Calculated properties

Calculations on BaHg2TcF8 (P-1) with r2SCAN yield a mercury electric field gradient (V$_{zz}$) of -53.3 ×10²¹ V/m² and an EFG asymmetry (Hg) of 0.09. Calculations on La3Pt7Au2 (R-3m) with r2SCAN yield a gold electric field gradient (V$_{zz}$) of -26.8 ×10²¹ V/m², an EFG asymmetry (Au) of 0.00, an Au quadrupolar coupling constant C$_Q$ (absolute value) of 354 MHz and a highest pure quadrupole resonance frequency of gold of 177 MHz. With r2SCAN, we obtain for RbNaHg$_4$ (P6/mmm) a mercury electric field gradient (V$_{zz}$) of 16.8 ×10²¹ V/m², an EFG asymmetry (Hg) of 0.00, a Hg quadrupolar coupling constant C$_Q$ (absolute value) of 157 MHz and a highest pure quadrupole resonance frequency of mercury of 78.7 MHz. With r2SCAN, we obtain for AuRh(SO$_4$)$_2$ (C2/m) a gold electric field gradient (V$_{zz}$) of -21.1 ×10²¹ V/m², an EFG asymmetry (Au) of 0.36, an Au quadrupolar coupling constant C$_Q$ (absolute value) of 280 MHz and a highest pure quadrupole resonance frequency of gold of 143 MHz. Calculations on SrMg$_2$AuSn (I4mm) with r2SCAN yield a gold electric field gradient (V$_{zz}$) of -13.6 ×10²¹ V/m², an EFG asymmetry (Au) of 0.00, an Au quadrupolar coupling constant C$_Q$ (absolute value) of 180 MHz and a highest pure quadrupole resonance frequency of gold of 90.1 MHz. Calculations on Cs$_6$AuH$_5$ (C2/m) with r2SCAN+rVV10 yield a gold electric field gradient (V$_{zz}$) of -0.66 ×10²¹ V/m², an EFG asymmetry (Au) of 0.66, an Au quadrupolar coupling constant C$_Q$ (absolute value) of 8.70 MHz and a highest pure quadrupole resonance frequency of gold of 4.65 MHz. With r2SCAN, we obtain for Rh$_2$IrPt (R$\bar{3}$m) an iridium electric field gradient (V$_{zz}$) of 4.03 ×10²¹ V/m², an EFG asymmetry (Ir) of 0.00, an Ir quadrupolar coupling constant C$_Q$ (absolute value) of 79.5 MHz, a highest pure quadrupole resonance frequency of iridium of 39.7 MHz, a platinum electric field gradient (V$_{zz}$) of 2.37 ×10²¹ V/m² and an EFG asymmetry (Pt) of 0.00. With r2SCAN, we obtain for LaMgAu2Ga2 (P-3m1) a gold electric field gradient (V$_{zz}$) of 14.6 ×10²¹ V/m², an EFG asymmetry (Au) of 0.00, an Au quadrupolar coupling constant C$_Q$ (absolute value) of 193 MHz and a highest pure quadrupole resonance frequency of gold of 96.5 MHz. Calculations on Sr6Au2N3Cl (P-3m1) with r2SCAN yield a gold electric field gradient (V$_{zz}$) of 9.83 ×10²¹ V/m², an EFG asymmetry (Au) of 0.00, an Au quadrupolar coupling constant C$_Q$ (absolute value) of 130 MHz and a highest pure quadrupole resonance frequency of gold of 65.0 MHz. Calculations on Fe$_2$Pd$_6$Pt (P2$_1$/c) with r2SCAN yield a platinum electric field gradient (V$_{zz}$) of -5.51 ×10²¹ V/m² and an EFG asymmetry (Pt) of 0.25. Calculations on Sr$_2$CaPd$_8$Pt (R$\bar{3}$m) with r2SCAN yield a platinum electric field gradient (V$_{zz}$) of -25.0 ×10²¹ V/m² and an EFG asymmetry (Pt) of 0.00. Calculations on La$_3$Ga$_3$Si (Imm2) with r2SCAN yield a silicon electric field gradient (V$_{zz}$) of -2.08 ×10²¹ V/m² and an EFG asymmetry (Si) of 0.30. Calculations on Ta$_5$Nb$_4$Ir (P4/mmm) with r2SCAN yield an iridium electric field gradient (V$_{zz}$) of -31.2 ×10²¹ V/m², an EFG asymmetry (Ir) of 0.00, an Ir quadrupolar coupling constant C$_Q$ (absolute value) of 615 MHz and a highest pure quadrupole resonance frequency of iridium of 307 MHz. With r2SCAN, we obtain for Ag2AuZn2 (Immm) a gold electric field gradient (V$_{zz}$) of -7.73 ×10²¹ V/m², an EFG asymmetry (Au) of 0.03, an Au quadrupolar coupling constant C$_Q$ (absolute value) of 102 MHz and a highest pure quadrupole resonance frequency of gold of 51.1 MHz. With r2SCAN+rVV10, we obtain for SrHgRe$_2$O$_8$ (C2/m) a mercury electric field gradient (V$_{zz}$) of 1.42 ×10²¹ V/m² and an EFG asymmetry (Hg) of 0.15. With r2SCAN+rVV10, we obtain for C16H12HgN6O4 (P-1) a mercury electric field gradient (V$_{zz}$) of 14.1 ×10²¹ V/m², an EFG asymmetry (Hg) of 0.89, a Hg quadrupolar coupling constant C$_Q$ (absolute value) of 132 MHz and a highest pure quadrupole resonance frequency of mercury of 74.3 MHz. With r2SCAN, we obtain for W3Ni2Ir2 (Cmmm) an iridium electric field gradient (V$_{zz}$) of -3.64 ×10²¹ V/m² and an EFG asymmetry (Ir) of 0.96. With r2SCAN, we obtain for FePt$_4$ZnGa$_2$ (P4/mmm) a platinum electric field gradient (V$_{zz}$) of -12.8 ×10²¹ V/m² and an EFG asymmetry (Pt) of 0.34. Calculations on LaAuIn$_2$ (I4/mmm) with r2SCAN yield a gold electric field gradient (V$_{zz}$) of -2.88 ×10²¹ V/m² and an EFG asymmetry (Au) of 0.00. Calculations on Sr3AuAl3Ge2 (P-62m) with r2SCAN yield a gold electric field gradient (V$_{zz}$) of -0.70 ×10²¹ V/m² and an EFG asymmetry (Au) of 0.00. With r2SCAN, we obtain for ZrAuGaAl (Pmmm) a gold electric field gradient (V$_{zz}$) of 20.1 ×10²¹ V/m² and an EFG asymmetry (Au) of 0.42. With r2SCAN, we obtain for Y$_4$Pt$_2$In$_5$ (P2/m) a platinum electric field gradient (V$_{zz}$) of 35.4 ×10²¹ V/m² and an EFG asymmetry (Pt) of 0.28. Calculations on Ba$_4$GaSn$_3$ (Pmm2) with r2SCAN yield a gallium electric field gradient (V$_{zz}$) of -2.32 ×10²¹ V/m², an EFG asymmetry (Ga) of 0.39, a Ga quadrupolar coupling constant C$_Q$ (absolute value) of 9.60 MHz and a highest pure quadrupole resonance frequency of gallium of 4.92 MHz. With r2SCAN, we obtain for MgPtIrO$_6$ (P$\bar{3}$1c) an iridium electric field gradient (V$_{zz}$) of 6.47 ×10²¹ V/m² and an EFG asymmetry (Ir) of 0.04.